Q: What does r2SCAN meta-GGA give for IrLaBa2O6 (space group C2/m)?
A: The avg. Bader charge (Ba) is 1.58 e, the avg. Bader charge (La) is 2.05 e, the avg. Bader charge (Ir) is 2.06 e and the avg. Bader charge (O) is -1.21 e.

Task: estimate the r2SCAN meta-GGA result for AlGa4Pd3Ca2 (space group P-4m2).
Answer: avg. Bader charge (Ca) 1.42 e, avg. Bader charge (Pd) -1.09 e, avg. Bader charge (Ga) -0.19 e and avg. Bader charge (Al) 1.17 e